The (11-20) surface plane of platinum monoboride (No. 164) (slab thickness = 9.2 Å) was studied in r2SCAN meta-GGA, where its work function φ equals 5.11 eV.
Within HISS, a (110) film of Cu8Sb (about 11 Å thick, with Au for the outermost Cu) (remark: doubtful) is found to have an average DOS within approximately ±0.2 eV of the Fermi level of 0.242 states/eV per atom.
Within GGA-PBEsol, a Pb atom occupying an In lattice site (Pb_In) (site 2 of 2) in InTlBr3 (No. 146) (1 out of 6) (remark: doubtful: the moment doesn't fit the electron count, so bands are partly filled on this k-mesh) is found to have a total spin moment per cell of 0.556 μB and a maximum atom-resolved spin moment of 0.108 μB.
A Pb atom occupying an In lattice site (Pb_In) in InAu5 (No. 123) (1 out of 4) was studied in r2SCAN meta-GGA, where its unit cell dimension a equals 3.633 Å, its cell parameter along the c axis equals 8.539 Å, its average of the 10 shortest interatomic distances from the doping site equals 2.997 Å and its change in cell volume per atom equals 1.725 %.
Within r²SCAN+SOC, the (001) surface plane of Ga3Pd2Mg2 (No. 12) (slab thickness = 12.4 Å) is found to have a calculated energy band gap of 0.00 eV.
A Bi atom occupying a Nb lattice site (Bi_Nb) in Mo2NbTaS8 (No. 25) (1 out of 4) was studied in r²SCAN+D3(BJ), where its unit cell dimension a equals 3.290 Å, its lattice parameter b equals 12.13 Å, its cell parameter along the c axis equals 5.681 Å, its average of the 6 shortest interatomic distances from the doping site equals 2.678 Å and its change in cell volume per atom equals 2.412 %.
Within GGA-PBEsol, LaSc2Ga2 (I4/mmm) is found to have an average DOS within approximately ±0.2 eV of the Fermi level of 0.868 states/eV per atom, an arithmetic mean of the Voigt and Reuss shear moduli of 37.11 GPa, a Young's modulus E in the Hill approximation of 94.20 GPa, a c11 of 91.68 GPa, a c12 of 57.41 GPa and a c13 of 47.44 GPa.
A substitutional Ta atom (Ta_Ni) in fcc nickel (1 out of 27) was studied in GGA-PBEsol, where its unit cell dimension a equals 3.489 Å, its average of the 12 shortest interatomic distances from the doping site equals 2.491 Å and its change in cell volume per atom equals 2.278 %.
Within GGA-PBEsol, the (100) surface plane of AgTbTe2 (No. 113) (slab thickness = 6.9 Å) (remark: not the ground state) is found to have a maximum atom-resolved spin moment of 5.832 μB.
A (001) film of ScAs (about 14 Å thick) was studied in GGA-PBEsol, where its work function φ equals 4.36 eV.
Within rVV10, Sn2NbS6 (No. 12) is found to have an average DOS within approximately ±0.4 eV of the Fermi level of 0.319 states/eV per atom.
Within MACE-MPA-0 (machine-learned potential), CoCu2Br4 (No. 121) is found to have a heat of formation of -0.43 eV per atom.
Within HSE06 hybrid DFT, an Ir atom occupying a Pt lattice site (Ir_Pt) (10-fold site) in Pt2MoSi3 (No. 26) (1 out of 8) is found to have an average DOS within approximately ±0.4 eV of the Fermi level of 0.143 states/eV per atom.
Within HSE06+D3(BJ), SbAs3 (No. 43) (remark: doubtful: it includes the strain energy of another functional's geometry) is found to have a mixing enthalpy (reference states: Sb and As, both in space group Imma) of 11.15 meV per atom.
Within SevenNet-l3i5 (machine-learned potential), a Fe atom occupying a Mn lattice site (Fe_Mn) in Co8Mn3Si5 (No. 221) (1 out of 6) is found to have a substitution energy E_sub of 0.30 eV.
Within vdW-DF3-opt2, an In atom occupying an Au lattice site (In_Au) in A15 AuTa3 (No. 223) (1 out of 8) is found to have an average DOS within approximately ±0.4 eV of the Fermi level of 1.084 states/eV per atom.